compound  symmetry  functional  result
orthorhombic Mg3Pt2In  Cmmm, No. 65  r2SCAN  field gradient Vzz (In) -6.56 ×10²¹ V/m²; field gradient's asymmetry (In) 0.20; quadrupole coupling size (In) 122 MHz; highest NQR line (In) 20.3 MHz
Ag3Zn8Ga2  R-3m  r2SCAN  field gradient Vzz (Ga) -8.65 ×10²¹ V/m²; field gradient's asymmetry (Ga) 0.00; quadrupole coupling size (Ga) 35.8 MHz; highest NQR line (Ga) 17.9 MHz
hexagonal Zr3Ni2PtZn3  P-62m, No. 189  r2SCAN  field gradient Vzz (Zr) -1.99 ×10²¹ V/m²; field gradient's asymmetry (Zr) 0.70; quadrupole coupling size (Zr) 8.46 MHz; highest NQR line (Zr) 2.35 MHz; field gradient Vzz (Ni) 6.64 ×10²¹ V/m²; field gradient's asymmetry (Ni) 0.00
orthorhombic AgZn  Cmmm, No. 65  r2SCAN  field gradient Vzz (Ag) -0.99 ×10²¹ V/m²; field gradient's asymmetry (Ag) 0.16; field gradient Vzz (Zn) -0.62 ×10²¹ V/m²; field gradient's asymmetry (Zn) 0.11; quadrupole coupling size (Zn) 1.84 MHz; highest NQR line (Zn) 0.550 MHz
orthorhombic Y2NbCo2  Immm, No. 71  r2SCAN  field gradient Vzz (Y) 6.53 ×10²¹ V/m²; field gradient's asymmetry (Y) 0.92; field gradient Vzz (Nb) -6.66 ×10²¹ V/m²; field gradient's asymmetry (Nb) 0.56; quadrupole coupling size (Nb) 51.5 MHz; highest NQR line (Nb) 8.37 MHz
BaSnO2  P21/c  r2SCAN  field gradient Vzz (Ba) 5.09 ×10²¹ V/m²; field gradient's asymmetry (Ba) 0.42; quadrupole coupling size (Ba) 29.0 MHz; highest NQR line (Ba) 14.9 MHz; field gradient Vzz (Sn) -25.6 ×10²¹ V/m²; field gradient's asymmetry (Sn) 0.33
rhombohedral Ca3CdBr8  R-3m, No. 166  r²SCAN+rVV10  field gradient Vzz (Cd) 2.69 ×10²¹ V/m²; field gradient's asymmetry (Cd) 0.00
trigonal Cs2CaCdBr6  P-3m1, No. 164  r²SCAN+rVV10  field gradient Vzz (Cs) 2.70 ×10²¹ V/m²; field gradient's asymmetry (Cs) 0.00; quadrupole coupling size (Cs) 0.224 MHz; highest NQR line (Cs) 0.048 MHz; field gradient Vzz (Ca) -0.41 ×10²¹ V/m²; field gradient's asymmetry (Ca) 0.00
orthorhombic Zr2Ni5Ir  Pbam, No. 55  r2SCAN  field gradient Vzz (Zr) 0.98 ×10²¹ V/m²; field gradient's asymmetry (Zr) 0.51; quadrupole coupling size (Zr) 4.19 MHz; highest NQR line (Zr) 1.20 MHz
La2MgRh4P3  P-4m2  r2SCAN  field gradient Vzz (La) 5.80 ×10²¹ V/m²; field gradient's asymmetry (La) 0.26; quadrupole coupling size (La) 28.9 MHz; highest NQR line (La) 6.15 MHz; field gradient Vzz (Mg) -0.14 ×10²¹ V/m²; field gradient's asymmetry (Mg) 0.00
hexagonal ordered YTe0.5Se0.5  P63/mmc, No. 194  r²SCAN+rVV10  field gradient Vzz (Y) -1.12 ×10²¹ V/m²; field gradient's asymmetry (Y) 0.00; field gradient Vzz (Te) 6.70 ×10²¹ V/m²; field gradient's asymmetry (Te) 0.00; field gradient Vzz (Se) -0.19 ×10²¹ V/m²; field gradient's asymmetry (Se) 0.00
NdPd2Ge  Pnma  r2SCAN  field gradient Vzz (Pd) -6.78 ×10²¹ V/m²; field gradient's asymmetry (Pd) 0.70; quadrupole coupling size (Pd) 108 MHz; highest NQR line (Pd) 30.1 MHz; field gradient Vzz (Ge) 5.06 ×10²¹ V/m²; field gradient's asymmetry (Ge) 0.93
tetragonal CsRb2NpF8  I-4m2, No. 119  r²SCAN+U  field gradient Vzz (Cs) -7.79 ×10²¹ V/m²; field gradient's asymmetry (Cs) 0.00; quadrupole coupling size (Cs) 0.646 MHz; highest NQR line (Cs) 0.138 MHz; field gradient Vzz (F) 7.12 ×10²¹ V/m²; field gradient's asymmetry (F) 0.19
orthorhombic SrV3O9  C2221, No. 20  r2SCAN  field gradient Vzz (Sr) -4.94 ×10²¹ V/m²; field gradient's asymmetry (Sr) 0.35; quadrupole coupling size (Sr) 36.4 MHz; highest NQR line (Sr) 6.01 MHz
monoclinic NaSrMnBr5  C2/c, No. 15  r²SCAN+U+rVV10  field gradient Vzz (Na) 0.85 ×10²¹ V/m²; field gradient's asymmetry (Na) 0.72; quadrupole coupling size (Na) 2.13 MHz; highest NQR line (Na) 1.15 MHz; field gradient Vzz (Sr) 3.76 ×10²¹ V/m²; field gradient's asymmetry (Sr) 0.93
orthorhombic Na2PH  Cmcm, No. 63  r2SCAN  field gradient Vzz (Na) -0.31 ×10²¹ V/m²; field gradient's asymmetry (Na) 0.53; quadrupole coupling size (Na) 0.774 MHz; highest NQR line (Na) 0.405 MHz; field gradient Vzz (P) 10.5 ×10²¹ V/m²; field gradient's asymmetry (P) 0.00
Sc2NbC2  C2/c  r2SCAN  field gradient Vzz (Nb) -11.0 ×10²¹ V/m²; field gradient's asymmetry (Nb) 0.36; quadrupole coupling size (Nb) 85.0 MHz; highest NQR line (Nb) 14.0 MHz; field gradient Vzz (C) 0.92 ×10²¹ V/m²; field gradient's asymmetry (C) 0.69
Rb2ThCl4F2  C2/m  r²SCAN+rVV10  field gradient Vzz (F) -0.83 ×10²¹ V/m²; field gradient's asymmetry (F) 0.70
LaAu2Zn5  Immm  r2SCAN  field gradient Vzz (La) 11.8 ×10²¹ V/m²; field gradient's asymmetry (La) 0.67; quadrupole coupling size (La) 58.9 MHz; highest NQR line (La) 12.0 MHz
rhombohedral Ba2MgAg6Ga  R-3m, No. 166  r2SCAN  field gradient Vzz (Ba) -5.09 ×10²¹ V/m²; field gradient's asymmetry (Ba) 0.00; quadrupole coupling size (Ba) 29.0 MHz; highest NQR line (Ba) 14.5 MHz; field gradient Vzz (Mg) -2.21 ×10²¹ V/m²; field gradient's asymmetry (Mg) 0.00
tetragonal Fr4AlSbCl12  P4/mmm, No. 123  r²SCAN+rVV10  field gradient Vzz (Fr) -9.23 ×10²¹ V/m²; field gradient's asymmetry (Fr) 0.40; field gradient Vzz (Al) 0.14 ×10²¹ V/m²; field gradient's asymmetry (Al) 0.00; quadrupole coupling size (Al) 0.495 MHz; highest NQR line (Al) 0.148 MHz
orthorhombic Ca2Au5Ge3  Ibam, No. 72  r2SCAN  field gradient Vzz (Ca) 0.79 ×10²¹ V/m²; field gradient's asymmetry (Ca) 0.44; quadrupole coupling size (Ca) 0.782 MHz; highest NQR line (Ca) 0.164 MHz
Ta3Nb2W3  Immm  r2SCAN  field gradient Vzz (Nb) 1.05 ×10²¹ V/m²; field gradient's asymmetry (Nb) 0.60; quadrupole coupling size (Nb) 8.15 MHz; highest NQR line (Nb) 1.32 MHz
NaAlTa(PO4)3  R3c  r2SCAN  field gradient Vzz (Na) -1.01 ×10²¹ V/m²; field gradient's asymmetry (Na) 0.00; quadrupole coupling size (Na) 2.55 MHz; highest NQR line (Na) 1.28 MHz; field gradient Vzz (Al) -0.062 ×10²¹ V/m²; field gradient's asymmetry (Al) 0.00